MgZrSi2O7 [No. 5] was studied in HSE, where its mean electron effective mass equals 1.20 m_e.
Within GGA-PBEsol, Ba2CoB2O6 [R-3m] (+3.6% biaxial strain in the (0001) plane) (remark: doubtful: the average over energy may be far from the value at the Fermi level itself, and can even change the other way) is found to have a density of states within about 0.4 eV of the Fermi level of 0.324 states/eV per atom.
MgCoZn4O6 [No. 143] was studied in GGA-PBEsol, where its density equals 5.164 g/cm³, its mean distance to the nearest neighbour equals 1.966 Å, its lattice constant a equals 5.606 Å, its lattice constant c equals 5.207 Å and its mean distance from the Co site to its 4 nearest neighbours equals 1.957 Å.
HfZrSn2As2 [No. 99] was studied in HSE, where its density of states within about 0.2 eV of the Fermi level equals 0.358 states/eV per atom.